r²SCAN predicts that Ta4AlSiC2 [P-6m2] has a mean Bader basin volume (Ta) of 13.9 Å³, a mean Bader basin volume (Al) of 16.7 Å³, a mean Bader basin volume (Si) of 17.4 Å³ and a mean Bader basin volume (C) of 11.0 Å³.

r²SCAN predicts that RbLi6NpO6 [R-3m] has a hole mass (in the ab plane) of 19 m_e and a hole mass (along c) of 20 m_e.

r²SCAN predicts that hafnium titanate (HfTiO4) [Cmmm] has an electrons per atom (filled shells, Hf 5d) of 1.6, a band centre from the valence band top (filled shells, Hf 5d) of -3.62 eV, an electrons per atom (filled shells, Ti 3d) of 1.9, a band centre from the valence band top (filled shells, Ti 3d) of -3.50 eV, an electrons per atom (filled shells, O 2p) of 4.9 and a band centre from the valence band top (filled shells, O 2p) of -2.61 eV.

r²SCAN gives Ni2MnGe [Cmcm] a states at the Fermi level of 0.30 per eV per atom.

r²SCAN+U predicts that Sr2CoMnO6 [I4/mmm] has a volume of 11 Å³ per atom.

r²SCAN+rVV10 gives CeAgBr4 [P2/m] a magnetisation of 0.062 T.

r²SCAN shifted to the HSE06 gap gives thallium(I) nitrate-II a refractive index at long wavelengths of 1.89, an electronic permittivity of 3.57, a refractive index at 589 nm of 1.94, a birefringence at long wavelengths of 0.013, a birefringence at 589 nm of 0.014 and a Abbe number of 26. Experiment gives TlNO3 (orthorhombic, Pnma) a refractive index of 1.817 (at 589 nm).

r²SCAN gives Gd2NiRu3 [R-3m] a volume of 17 Å³ per atom.

r²SCAN predicts that Gd2CI [P6_3/mmc] has a field gradient Vzz (I) of 20.5 ×10²¹ V/m², a field gradient's asymmetry (I) of 0.00, a quadrupole coupling size (I) of 341 MHz and a highest NQR line (I) of 102 MHz.

r²SCAN gives Y3Co3Si7 [Amm2] a volume of 16 Å³ per atom.

r²SCAN+rVV10 predicts that CsLaSiS4 [P21/m] has a hole mass (along b) of 0.37 m_e and a hole mass (at 2° from a) of 8.0 m_e.

r²SCAN gives RaRu2Xe5F22 [Fmmm] an other spins edge below the valence band top of 0.25 eV and an other spins edge above the conduction band bottom of 1.07 eV.